DFT results

amorphous In-Ga-Zn-O (In:Ga:Zn = 1:2:1), metal atom (of those within 4 Å) whose 1s level changes most at an O vacancy (charge +2); HSE06 ΔSCF on r2SCAN geometries (remark: not checked against measurements; a learned potential made the glass; some sites aren't minima in HSE06; some sites include a lasting rearrangement of the glass); 1-standard-deviation spread of the Ga 2p XPS chemical shift over the 16 sites at which that atom is gallium 0.34 eV; 1-standard-deviation spread of the In 3d XPS chemical shift over the 6 sites at which that atom is indium 0.52 eV
hydroxyl-covered wurtzite ZnO(0001) bearing 5.6 μ-OH per nm², etch step *Zn + *OH + HF(g) + HF(g) → *Zn-F + HF(g) + H2O(g) (HF turning OH into H2O, with a second HF as the proton's relay), 1.08 nm² surface cell; r2SCAN+rVV10 (remark: not checked against measurements; a higher saddle may lie on the way; the polar slab has an unscreened field; the product is barely a minimum; the saddle covers only a later part of the step; the saddle covers only part of the step); reverse barrier height measured from the adsorbed product state 0.00 eV
a-InZnO (In:Zn = 5:1), O atom (bonded to 3 In; 2.85 Å from the defect) at interstitial H (charge -1; as H on metal; nearest metals In at 1.9 Å, In at 2.0 Å, Zn at 2.7 Å, In at 2.9 Å and In at 3.5 Å); LAK on r2SCAN geometries (remark: such values missed their lab check; a learned potential made the glass; usually not the lowest form at this charge; includes a lasting rearrangement of the glass); ¹⁷O NMR quadrupolar coupling parameter C_Q 4.11 MHz
4H-silicon carbide (No. 186), Sc$_{\mathrm{Si}}$–B$_{\mathrm{C}}$, 4H polytype, charge 0, on the C site with 4 Si at 1.88 to 1.90 Å and the Si site with 4 C at 1.88 to 1.89 Å, atom: Sc with 3 C at 2.12 to 2.17 Å and 1 B at 2.22 Å, part of the defect; PBEsol ΔSCF on r2SCAN geometries (remark: such values missed their lab check, which had only other elements); ΔE$_{B}$(Sc 2p) relative to Sc_Si (q = -1) 1.06 eV
amorphous Ga-Zn oxide (Ga:Zn = 1:1), O atom (bonded to 2 Ga and 1 Zn; 2.89 Å from the defect) at an O vacancy (charge 0; the missing O was bonded to 2 Ga and 1 Zn; nearest metals Ga at 1.5 Å, Ga at 1.7 Å, Ga at 3.5 Å, Ga at 3.6 Å and Zn at 3.6 Å); r2SCAN (remark: not checked against measurements; a learned potential made the glass; includes a lasting rearrangement of the glass; with the core hole its sign may differ); O 1s binding energy shift without final-state effects, relative to the O average in the defect-free film 0.25 eV; initial-state contribution to the O 1s binding energy shift, referenced to the same atom with no defect present 0.05 eV
pristine (001) facet of m-HfO$_{2}$, F atom (bonded to B, and to Hf of the surface; F-B 1.57 Å, F-surface Hf 2.08 Å) of intact adsorbed BF3, at a coverage of 0.95/nm²; r2SCAN ΔSCF on r2SCAN+rVV10 geometries (remark: not checked against measurements; the surface is metastable, as it has a lower form; partly dissociated, with a bond stretched by over 18%; at best metastable, as a reacted form is lower; a bond of the surface opens); ΔBE(F 1s) vs. F bonded to B in BF$_{3}$(g) -2.26 eV; initial-state term of ΔE$_{B}$(F 1s) relative to F attached to B in BF$_{3}$ gas 0.25 eV; final-state relaxation contribution to the F 1s chemical shift from fluorine bonded to boron in the free BF$_{3}$ molecule -2.51 eV
gaseous Co(EtCp)(OH), name: (ethylcyclopentadienyl)(hydroxo)cobalt; ωB97M-V//ωB97X-D3(BJ) (remark: a ground state's spin is unsure; spin-contaminated); E(cation//cation) − E(cation//neutral) -0.38 eV
HfZrO4 (Pc), W on Hf's site next to a vacancy of Zr, polar orthorhombic phase, Hf and Zr in alternate (001) planes, charge -3, spin 1/2, about C1 symmetry, nucleus: Zr with 7 O at 2.03 to 2.26 Å, 3.75 Å from the atom with the most spin; HSE06; ∫(ρ↑ − ρ↓) dV over the atom's Voronoi cell 0.008 electrons; N$_{s}$↑ − N$_{s}$↓ in the atom's PAW sphere 0.002 electrons; atomic d spin population ρ$_{d}$ (PAW sphere) 0.006 electrons
cubic rhodium silicide (No. 198), isolated [100] nanowire with a diameter of 1.69 nm, made, 82 atoms per unit cell, composition Rh$_{41}$Si$_{41}$, T = 300 K, transport along the wire axis, projected onto atomic spheres; r2SCAN (remark: partly reconstructed from the ideal cut); proportion of the total ballistic conductance G$_{bal}$ on atoms with reduced coordination 59.0 %
Zn4SeS3 (P-43m), N on Se's site, an ordered alloy, with the pure elements as reservoirs; r2SCAN with HSE06 band edges (remark: not checked against measurements); ΔH$_{f}$ (E$_{F}$ = E$_{VBM}$ + E$_{g}$/2) 2.24 eV; thermodynamically stable charge state at E$_{F}$ = E$_{VBM}$ + E$_{g}$/2 -1 e
glassy Si$_{4}$O$_{5}$N$_{2}$, reaction Si-N + HBr → Si-Br + H-N of one molecule with one Si-N bond, search over bonds of this kind, lowest result; PBE0-D3(BJ) on r2SCAN+rVV10 geometries (remark: barely checked against measurements; a learned potential made the glass; probably about 0.2 eV too low, to judge by coupled cluster on molecules; the attacked bond doesn't fully break); transition-state energy relative to the gas-phase molecule and pristine glass -0.27 eV
β-Si$_{3}$N$_{4}$(0001) with surface densities of 6.0 NH$_{2}$/nm² and 6.0 NH/nm², etch step (*N)2SiF2 + HF(g) + H2O(g) → (*N)SiF3 + *NH + H2O(g) (HF breaking the Si-N back bond, with H2O as the proton's relay; once the site has reacted with 1 HF; the site also has a dative bond to *NH2), 1.50 nm² surface cell; r2SCAN+rVV10; zero-point energy correction to the activation barrier, relative to the adsorbed state 0.03 eV; ΔZPE of the transition state relative to the separated reactants 0.19 eV; ZPE correction to the reaction energy (separated reactants → separated products) 0.15 eV